Calculated properties

compound & symmetry & system & functional & result \\
\hline
AlVO4 & P-1 & interstitial O, in the growth that favours it most & r2SCAN with HSE06 band edges & formation energy with Fermi level at valence band top (charge +3) 0.52 eV \\
orthorhombic Co$_{3}$Ir & Imm2 & - & r²SCAN & width of hyperbolic range 0.00 eV \\
monoclinic SnO(SO$_{4}$) & C2/c & - & r²SCAN & rms displacement at 298 K (O, a) 0.101 Å; rms displacement at 298 K (O, b) 0.115 Å; rms displacement at 298 K (O, c) 0.109 Å \\
orthorhombic Sc$_{3}$FeGa$_{5}$ & Amm2 & - & r2SCAN+SOC & orbital moments (spins along b, Fe) 0.065 μB; orbital moments (spins along c, Fe) 0.066 μB \\
YFeIr & Imma & - & r2SCAN+SOC & orbital moments (spins along a, Y) -0.009 μB; orbital moments (spins along a, Ir) 0.040 μB; orbital moments (spins along b, Y) -0.007 μB \\
MgPtZn4 & P6/mmm & - & r²SCAN & field gradient Vzz (Pt) 5.44 ×10²¹ V/m²; field gradient's asymmetry (Pt) 0.10 \\
Sc4AgAu2Zn & R-3m & 197Au Mössbauer spectrum & r²SCAN & quadrupole splitting (Au) 0.06 mm/s \\
tetragonal BaCuAuGe$_{2}$ & I-4m2 & 197Au Mössbauer spectrum & r²SCAN & quadrupole splitting (Au) 0.14 mm/s; field gradient Vzz (Au) 1.35 ×10²¹ V/m²; field gradient's asymmetry (Au) 0.00 \\
Mn3Co & P4/mmm & - & r²SCAN & Curie Weiss temperature -1410 K \\
ScV2O6 & Cm & - & GW (G₀W₀@r2SCAN) & calculated band gap 1.2 eV \\
CaLaBi & I4/mmm & - & r2SCAN+rVV10 & highest NQR line (La) 0.725 MHz; field gradient Vzz (Bi) -1.27 ×10²¹ V/m²; quadrupole coupling size (Bi) 12.9 MHz; highest NQR line (Bi) 2.16 MHz \\
CaSn5Te6 & C2/m & at 300 K & r2SCAN+rVV10 & median free path (heat carriers) 2.5 nm; median speed (heat carriers) 1.4 km/s; median lifetime (heat carriers) 1.6 ps \\
monoclinic Pd$_{3}$PtZn & C2/c & - & r²SCAN & field gradient Vzz (Pt) -4.58 ×10²¹ V/m²; field gradient's asymmetry (Pt) 0.34 \\
Li3TaO4 & P2/c & holes & r2SCAN+SOC & highest power factor over relaxation time (300 K) 9.7 ×10¹⁰ W/(m K² s); highest power factor over relaxation time (600 K) 16 ×10¹⁰ W/(m K² s); highest power factor over relaxation time (900 K) 18 ×10¹⁰ W/(m K² s) \\
tetragonal Ca$_{2}$Pd$_{4}$AuGa$_{3}$ & P-4m2 & - & r²SCAN & field gradient Vzz (Au) -2.88 ×10²¹ V/m²; field gradient's asymmetry (Au) 0.00 \\
RhTe$_{2}$–Bi$_{2}$Te$_{3}$ monolayer interface & - & - & r2SCAN+rVV10 & change of vacuum level on adding the sheet -0.353 eV \\